Simulation summary

Fr4HBr3 in Cmmm
functional: r²SCAN+rVV10
energy spacing of the two uppermost valence bands: 1.78 eV

C₁₃H₂₀O₅ in P2₁
functional: r²SCAN+rVV10
energy spacing of the two uppermost valence bands: 0.00 eV

K3La2PrO6 in C2/m
functional: r²SCAN
energy spacing of the two uppermost valence bands: 0.00 eV

AgTiO(PO4) in Pna21
functional: r²SCAN
energy spacing of the two uppermost valence bands: 0.00 eV

barium tungstate in P2₁/m
functional: r²SCAN
energy spacing of the two uppermost valence bands: 0.50 eV

KSbP₂Se₆ in P2₁
functional: r²SCAN+rVV10
energy spacing of the two uppermost valence bands: 0.02 eV

Cs2MgCd2Se4 in C2/m
functional: r²SCAN+rVV10
energy spacing of the two uppermost valence bands: 0.01 eV

Ga₂CoLa₃O₉ in P3̄m1
functional: r²SCAN+U
energy spacing of the two uppermost valence bands: 0.00 eV

Ba2NdPaO6 in Fm-3m
functional: r²SCAN
energy spacing of the two uppermost valence bands: 0.00 eV

C₇H₇NO₅ in P2₁/c
functional: r²SCAN+rVV10
energy spacing of the two uppermost valence bands: 0.00 eV

BaCsSb in P4/nmm
functional: r²SCAN+rVV10
energy spacing of the two uppermost valence bands: 0.00 eV

Sm₂LaK₃S₆ in C2/m
functional: r²SCAN+rVV10
energy spacing of the two uppermost valence bands: 0.00 eV

MgPa₂Sb₂N₂ in C2/m
functional: r²SCAN
energy spacing of the two uppermost valence bands: 0.16 eV

C30H28S2 in P-1
functional: r²SCAN+rVV10
energy spacing of the two uppermost valence bands: 0.59 eV

C26H32B2N2P2 in P-1
functional: r²SCAN+rVV10
energy spacing of the two uppermost valence bands: 0.00 eV

AcTl₂Na₃O₆ in C2/m
functional: r²SCAN
energy spacing of the two uppermost valence bands: 0.17 eV